When PtNa2S2 [Immm, orthorhombic] (-1.6% uniaxial deformation along [010]) is calculated with GGA-PBEsol, the harmonic mean of the directional hole effective masses is 1.077 m0, the E_strained − E_unstrained is 1.301 meV per atom and the uniaxial tensile stress (negative in compression) is -1.191 GPa.

We ran r²SCAN on BaZrPbO5 [C2/c] (+1% biaxial strain in the (100) plane, other dimensions held) (remark: doubtful) and found that its harmonic mean of the directional hole effective masses is 1.183 m0.